First-principles data

compound & space group & functional & remark & bulk over shear modulus & longitudinal sound speed [km/s] & transverse sound speed [km/s] & mean sound speed [km/s] & Debye temperature [K] & minimum lattice thermal conductivity [W/(m K)] \\
\hline
C$_{12}$H$_{16}$CuN$_4$O$_4$ & P2$_1$/c & r2SCAN+rVV10 & - & 2.67 & 4.16 & 2.08 & 2.33 & 332 & 1.1 \\
Sc$_5$MgRu$_4$ & P4/mmm & r2SCAN meta-GGA & metallic, and in good metals electrons carry most of the heat & 2.11 & 5.19 & 2.80 & 3.12 & 356 & 0.88 \\